Q: What does r²SCAN give for FeCoPt2 [I4/mmm]?
A: The Fe 3d partial density of states at the Fermi level per eV per Fe atom is 0.36, the Co 3d partial density of states at the Fermi level per eV per Co atom is 0.59 and the Pt 5d partial density of states at the Fermi level per eV per Pt atom is 0.20.

Task: estimate the r2SCAN+U result for CaNiO3 [I4/mcm].
Answer: Ca 3d partial density of states at the Fermi level per eV per Ca atom 0.019, Ni 3d partial density of states at the Fermi level per eV per Ni atom 0.16 and O 2p partial density of states at the Fermi level per eV per O atom 0.31

Task: estimate the r²SCAN result for La₃YIn₁₂ [#123].
Answer: La 5d partial density of states at the Fermi level per eV per La atom 0.63, La 4f partial density of states at the Fermi level per eV per La atom 0.15, Y 4d partial density of states at the Fermi level per eV per Y atom 0.70, In 5s partial density of states at the Fermi level per eV per In atom 0.11 and In 5p partial density of states at the Fermi level per eV per In atom 0.33

Q: What does r²SCAN give for L12 ThRh₃?
A: The Th 6d partial density of states at the Fermi level per eV per Th atom is 0.33, the Th 5f partial density of states at the Fermi level per eV per Th atom is 0.083 and the Rh 4d partial density of states at the Fermi level per eV per Rh atom is 0.75.